GGA-PBEsol predicts that the (001) surface of TiGeO4 (space group P-421m) (11.8 Å film) has a surface energy γ of 1.96 J/m2.
GGA-PBEsol gives the (110) surface of RuCoNiGe6 (space group Imm2) (9.8 Å film) a surface energy γ of 1.02 J/m2.
GGA-PBE gives a (11-20) slab of LiNiOS (space group No. 160) (9.1 Å film) a surface energy γ of 0.78 J/m2.
PET-OMat-S (machine-learned potential) gives the (110) surface of Heusler ScCu2In (space group Fm-3m) (4.5 Å film) a surface energy γ of 1.25 J/m2.
r2SCAN+rVV10 predicts that a (1 1 0) slab of Ta3Mo3N4 (space group No. 99) (6.4 Å film) (remark: doubtful: it includes the strain energy of another functional's geometry) has a surface energy γ of 2.70 J/m2.
GGA-PBE gives a (11-20) slab of InAlAsBi (space group No. 160) (6.7 Å film) a surface energy γ of 0.42 J/m2.
PET-OMat-S (machine-learned potential) predicts that a (1 0 0) slab of ordered CdSe0.5Te0.5 (space group No. 129) (6.3 Å film) has a surface energy γ of 0.38 J/m2.
LDA predicts that a (1 1 0) slab of gamma''-FeN (8.9 Å film) (remark: doubtful) has a surface energy γ of 1.98 J/m2.